DFT results

monoclinic ZrO2 (space group P21/c), Sc on Zr's site next to Ti on Zr's site, charge 0, spin 1/2, about C1 symmetry, nucleus: Zr with 7 O at 2.06 to 2.26 Å, 2.26 Å from the atom with the most spin
functional: r2SCAN on HSE06 geometries
remark: a lower, rearranged state exists; the isotropic part is numerically unsure by about 3 MHz; the isotropic part lacks core polarization; in a test radical the isotropic part was over 25% off the all-electron value
⁹¹Zr isotropic hyperfine coupling constant: 8.47 MHz

HfZrO4 (space group Pc), W on Hf's site, polar orthorhombic phase, Hf and Zr in alternate (001) planes, charge -1, spin 3/2, about C1 symmetry, nucleus: Zr with 7 O at 2.05 to 2.24 Å, 3.41 Å from the atom with the most spin
functional: HSE06
remark: hardly checked against measurements for such a metal; the isotropic part is numerically unsure by about 3 MHz; the isotropic part lacks core polarization
⁹¹Zr isotropic hyperfine coupling constant: -5.45 MHz